{"formula": "CdPdSr", "sg": "P-6m2, no. 187", "xc": "r2SCAN", "cell volume per atom [Å³ per atom]": 26.5}
{"formula": "AsGa₃PSb", "sg": "C222, no. 21", "xc": "r2SCAN", "cell volume per atom [Å³ per atom]": 23.8}
{"formula": "PbS₂", "sg": "I4/mcm, no. 140", "xc": "PBEsol", "highest Γ-point phonon frequency of the simulation cell [cm⁻¹]": 487.1}
{"formula": "In2Ga2S3Se", "sg": "P3m1", "case": "at 1.5 GPa", "xc": "PET-MAD-S 1.6+D3(BJ) (machine-learned potential)", "cell volume per atom [Å³ per atom]": 23.6}
{"formula": "Se₃TeV₂", "sg": "P-6m2, no. 187", "xc": "HSE06+D3(BJ)", "total magnetic moment per atom [μB/atom]": 0.35}
{"formula": "Ga₂In₃P₄Sb", "sg": "Cm, no. 8", "case": "+2.25% shear, axes [100] and [010]", "xc": "HSE06", "calculated E_gap [eV]": 1.17}
{"formula": "NiPdSnTi", "sg": "F-43m, no. 216", "xc": "PBEsol", "⟨ρλ⟩ (orientational average) [10⁻¹⁶ Ω m²]": 13.76}
{"formula": "AlGaMn₄", "sg": "Cmmm, no. 65", "xc": "PET-OMat-S (machine-learned potential)", "E_f [eV per atom]": -0.21}
{"formula": "Cd2HgBe2S5", "sg": "R3m", "xc": "GAM", "orientationally averaged effective hole mass (harmonic average) [m_e]": 0.650}
{"formula": "AlInLa₂O₆", "sg": "R-3, no. 148", "xc": "r2SCAN", "me* [m_e]": 1.03}
{"formula": "CoMn₂Ni", "sg": "P4/mmm, no. 123", "xc": "HSE06", "calculated E_gap [eV]": 0.00}
{"formula": "Ti2BC", "sg": "Amm2", "xc": "r2SCAN", "density [g/cc]": 5.011, "nearest-neighbor distance averaged over all atoms [angstrom]": 2.015, "mean interatomic distance between boron and its 2 nearest neighbouring atoms [angstrom]": 1.728, "mean interatomic distance between carbon and its 2 nearest neighbouring atoms [angstrom]": 1.728}